DFT results

1. C2 Ge2 Si3 Sn1 (No. 160): DFT-PBEsol E_form 0.38 eV/atom
2. HfZrSi2 (hafnium zirconium silicide) (No. 11): DFT-PBE E_form -0.88 eV/atom
3. Cl6 Cs1 In1 Li1 Rb1 (No. 216): MACE-MPA-0 (machine-learned potential) E_form -1.76 eV/atom
4. CsSrBr3 (cesium strontium bromide) (No. 8): DFT-PBEsol E_form -2.14 eV/atom
5. AlN (aluminum nitride): PET-OMAD-S (machine-learned potential) E_form -1.49 eV/atom; vs observed: formation enthalpy -318.4 kJ/mol (wurtzite, 300 K)
6. Pd-Zn-Al compound PdZnAl4 (No. 166): optB86b-vdW (remark: doubtful: it includes the strain energy of another functional's geometry) E_form -0.32 eV/atom
7. Cs4 Li1 Na3 O8 Si2 (No. 1): DFT-PBEsol (remark: doubtful: it includes the strain energy of another functional's geometry) E_form -2.18 eV/atom
8. S1 Se1 Zn2 (No. 160): DFT-PBE E_form -0.76 eV/atom
9. t-HfO2: DFT-r2SCAN (remark: doubtful: it includes the strain energy of another functional's geometry) E_form -3.88 eV/atom; vs observed: HfO2 (phase not stated): formation enthalpy -271 kcal/mol (298 K)
10. orthorhombic MgGeN2 (No. 33): PET-OMat-S (machine-learned potential) E_form -0.63 eV/atom
11. Al2 As1 In4 N4 P1 (No. 8): WC (remark: doubtful: it includes the strain energy of another functional's geometry) E_form -0.21 eV/atom
12. Ta-Al compound TaAl (No. 123): DFT-PBE (remark: doubtful: it includes the strain energy of another functional's geometry) E_form -0.22 eV/atom; vs observed: TaAl (phase not stated): formation enthalpy -19.2 kcal/mol (298 K)
13. CdZnS2 (cadmium zinc sulfide) (No. 156): DFT-PBE E_form -0.74 eV/atom
14. Al1 As2 Ga2 In1 Sb2 (No. 8): DFT-PBEsol (remark: doubtful: it includes the strain energy of another functional's geometry) E_form -0.18 eV/atom
15. Ag2 Ba1 Ge1 Se4 (No. 23): DFT-PBEsol E_form -0.70 eV/atom
16. Cd1 Fe4 Hf2 Mg1 Re4 (No. 1): rev-vdW-DF2 (remark: doubtful: it includes the strain energy of another functional's geometry) E_form -0.06 eV/atom